Simulation summary

Within r2SCAN meta-GGA, Ta substituting for W at the (103)[010] symmetric tilt grain boundary in C11b WSi2 (one solute atom per 1.00 nm²) (remark: not checked against measurements) is found to have an E_seg at the most stable segregation site, relative to a substitutional site in bulk WSi2 (negative if bound) of -0.10 eV.

a Si vacancy near the SiO2/Si0.75Ge0.25(001) interface (Si0.75Ge0.25 strained to Si) (at a depth of 3.5 Å in the Si0.75Ge0.25 from interface 1, with 1 Ge + 3 Si as nearest neighbors) was studied in TASK (remark: one site in one model; one charge is only metastable; the defect moves or rebonds away from this site; a nearby site is lower; a lower state of another sort isn't counted; the same calculation in HSE06 missed its lab check), where its +2/+1 CTL relative to the Si0.75Ge0.25 VBM equals -0.08 eV.

the gas-phase oxidative addition RhCl(CO) + HBr → RhHBrCl(CO) was studied in transition-state theory with Eckart tunneling on CCSD(T)//ωB97X-D3(BJ) (remark: the same calculation in ωB97M-V missed its lab check on rates; needs a change of spin, so may be far slower; may be far slower at low pressure; a path in another spin may be far faster; its basis overbinds saddles with such heavy atoms, so the barrier is probably too low), where its log10(k∞/cm³ molecule⁻¹ s⁻¹) at 100 °C on the triplet surface equals -12.4, its log10(k∞/cm³ molecule⁻¹ s⁻¹) at 200 °C on the triplet surface equals -12.2, its log10(k∞/cm³ molecule⁻¹ s⁻¹) at 300 °C on the triplet surface equals -12.1 and its log10(k∞/cm³ molecule⁻¹ s⁻¹) at 400 °C on the triplet surface equals -12.0.

a carbon dangling bond back-bonded to three silicon atoms near the interface of SiO2 on the polar basal faces of 4H-SiC (model #2) (0.8 Å into the 4H-SiC from interface 2, the C face, (000-1), of 4H-SiC against SiO2, total charge 0, reaction: C• + H2 → C-H + H) was studied in r2SCAN + harmonic transition-state theory (remark: one path at one site in one model; only H's modes are counted; no tunnelling; the same calculation in HSE06 missed its lab check), where its H/D KIE for the reverse step at 125 °C equals 2.3 and its H/D KIE for the reverse step at 400 °C equals 1.9.

A Zn atom (bonded to 3 O; 2.48 Å from the defect) at interstitial H (charge +1; as a hydroxyl; nearest metals Zn at 2.5 Å, Zn at 2.6 Å, Ga at 3.3 Å, Zn at 3.4 Å and In at 3.4 Å) in a-InGaZnO4 at a low density of 5.24 g/cm³ was studied in LAK on r2SCAN geometries (remark: such values missed their lab check; a learned potential made the glass; includes a lasting rearrangement of the glass), where its ⁶⁷Zn quadrupolar coupling constant C_Q equals 55.9 MHz.

An O atom (neighbours In at 2.07 Å (which has 7 O), In at 2.11 Å (5 O), In at 2.11 Å (5 O); 2.39 Å from the defect) at an O vacancy holding one H (charge -1; as H on metal; the missing O was bonded to 1 In, 2 Ga and 1 Zn; nearest metals Ga at 1.6 Å, Ga at 1.6 Å, Zn at 2.1 Å, In at 2.1 Å and In at 3.7 Å) in amorphous In-Ga-Zn oxide (In:Ga:Zn = 2:1:1) was studied in r2SCAN ΔSCF (remark: not checked against measurements; a learned potential made the glass; it may ionize in a larger cell; metals trap two of the electrons, and in HSE06 such forms are almost never as stable as charge +1; without the cell's charged background, about 0.2 eV higher per unit of positive charge), where its O 1s binding energy relative to the average for oxygen in the defect-free film equals -0.37 eV.

a single Bi adatom on monolayer WS2 was studied in rev-vdW-DF2 (remark: the same calculation in r2SCAN+rVV10 missed its lab check on metal adatoms; a closer site of lower spin may have been missed), where its atomic adsorption energy with respect to the isolated atom (negative means binding) equals -0.334 eV.

F incorporated on the O sublattice complexed with Al incorporated on the Sn sublattice in rutile SnO2 (P42/mnm) (charge +1, spin 1/2, about Cs symmetry, nucleus: Sn with 6 O at 2.05 to 2.11 Å, 4.62 Å from the atom with the most spin, mean of 2 alike) was studied in PBEsol on HSE06 geometries (remark: the isotropic part lacks core polarization), where its ¹¹⁹Sn isotropic hyperfine parameter equals 37.7 MHz and its axial component b of the tin-119 hyperfine tensor (A∥ = A_iso + 2b) equals -0.65 MHz.